Task: estimate the PBEsol result for Ge2SeS (P4/mmm).
Answer: formation energy -0.2 eV/atom

Q: What does PBE give for Rb2MoPAs (Immm) (remark: doubtful: it includes the strain energy of another functional's geometry)?
A: The formation energy is 0.1 eV/atom.

Task: estimate the PBEsol result for Tl2Ge2Cl3Br3 (No. 115).
Answer: formation energy -0.8 eV/atom

Task: estimate the PBEsol result for Li6In5Al (No. 156) (remark: doubtful: it includes the strain energy of another functional's geometry).
Answer: formation energy -0.3 eV/atom

Q: What does rev-vdW-DF2 give for WSeTe (No. 187)?
A: The formation energy is -0.3 eV/atom.

Task: estimate the PBE result for La3Mn2Co7Ga6 (No. 65).
Answer: formation energy -0.3 eV/atom

Task: estimate the r²SCAN result for Ag2LiScCl6 (No. 225).
Answer: formation energy -1.4 eV/atom

Q: What does LDA give for GeScSbTe4 (No. 160)?
A: The formation energy is -0.5 eV/atom.